We ran RPBE on the (2 1 1) surface of V$_{2}$Ga$_{5}$ (P4/mbm) and found that its E$_{ads}$(H) from RPBE is -0.09 eV, its *OH adsorption energy ΔE from RPBE is -0.48 eV and its ΔE_H* − ΔE_OH* from RPBE is 0.39 eV.